{"compound": "In3GaN4", "space_group": "P-43m", "system": "+1.2% biaxial strain in the (110) plane", "method": "PET-OMat-S+D3(BJ) (machine-learned potential)", "energy relative to the unstrained cell [meV/atom]": 3.475, "mean in-plane stress, positive in tension [GPa]": 3.150}
{"compound": "Ti2VS4Se2", "space_group": "P3m1", "method": "HSE06", "magnetic moment [μB/atom]": 0.12}